DFT results

At the DFT (r2SCAN) level, a slab model of the (11-20) surface of ScTlGeCl6 (thickness: approx. 10 Å, indexing: ordered cell, substitution: F for outermost Cl) shows an electron affinity (EA) of 3.41 eV.
At the hybrid DFT (HSE06) level, the (10-10) surface of Sr2CdO3 (P-3m1) (12.3 Å slab) shows an electron affinity (EA) of 2.04 eV.
According to r²SCAN+D3(BJ), an atomically thin sheet of WMoSSe3 (P2_1/m) (number of layers: 4) has an electron affinity (EA) of 3.86 eV.
According to r²SCAN+rVV10, the (11-20) surface of NaNiO6I (P312) (9.9 Å slab) has an electron affinity (EA) of 6.39 eV.
At the DFT (r2SCAN) level, the (11-20) surface of HfZr2SiC4 (P3m1) (6.9 Å film) shows an electron affinity (EA) of 2.53 eV.
At the DFT (LDA) level, the (11-20) surface of SrZnO2 (R-3m) (3.8 Å slab) shows an electron affinity (EA) of 2.75 eV.
According to HSE06+D3, an atomically thin sheet of Ag2CdP2S6 (C2/c) (number of layers: 2) has an electron affinity (EA) of 3.71 eV.
At the MS2 level, an atomically thin sheet of LiO2Cl shows an electron affinity (EA) of 1.15 eV.
At the DFT (PBEsol) level, a neutral Br vacancy defect in a sheet of PtSe2Br2 (supercell size: 20 atoms) (remark: doubtful) shows an electron affinity (EA) of 5.80 eV.
According to hybrid DFT (HSE06), a slab model of the (110) surface of LiCl (roughly 12 Å in thickness, outermost Li sites occupied by Na) has an electron affinity (EA) of 1.73 eV.
At the WC level, the (010) surface of Ba2GaSnAs (P2_1/m) (4.6 Å slab) shows an electron affinity (EA) of 2.11 eV.
According to vdW-DF3-opt2, the (110) surface of zircon ScVO4 (7.2 Å slab) has an electron affinity (EA) of 5.35 eV.
According to EV93, a slab model of the (10-10) surface of Mn2AlO6 (thickness: approx. 8 Å, indexing: ordered cell, substitution: Cr for outermost Mn) has an electron affinity (EA) of 5.81 eV.
At the r²SCAN+rVV10 level, the (11-20) surface of InMnGaF6 (P312) (10.9 Å slab) shows an electron affinity (EA) of 2.80 eV.
At the sX-LDA level, a (110) film of Ba2AuSb (about 12 Å thick (on the ordered crystal's own axes), with Bi for the outermost Sb) shows an electron affinity (EA) of 2.75 eV.
According to DFT (r2SCAN), the (001) surface of Li2O (Pnma) (8.7 Å film) has an electron affinity (EA) of 0.87 eV.
At the MS-B86bl level, an atomically thin sheet of Ti2PdS6 (P-1) (thickness 1 layer) shows an electron affinity (EA) of 5.08 eV.
At the hybrid DFT (HSE06) level, the (001) surface of UPO4Cl (Cmcm) (3.5 Å slab) shows an electron affinity (EA) of 3.95 eV.
At the r²SCAN+D4 level, the (100) surface of BiF3 (Pnma) (6.5 Å slab) shows an electron affinity (EA) of 2.63 eV.
At the HLE17 level, the (001) surface of CaSnF6 (Fm-3m) (12.7 Å slab) shows an electron affinity (EA) of 5.56 eV.
At the HSE12s level, the (001) surface of KLiCu2Br4 (I222) (12.5 Å slab) shows an electron affinity (EA) of 2.70 eV.
According to r²SCAN+rVV10, a sheet of BaSe2O5 (C2/c) (1 layer) has an electron affinity (EA) of 2.78 eV.
At the r²SCAN+rVV10 level, the (100) surface of BeCN2 (I-4m2) (11.8 Å slab) shows an electron affinity (EA) of 2.03 eV.
According to hybrid DFT (HSE06), the (001) surface of GeSi5 (P2/c) (16.4 Å film, hydrogen-capped) (remark: doubtful: the cell's symmetry or starting geometry may have kept it from a lower structure) has an electron affinity (EA) of 3.73 eV.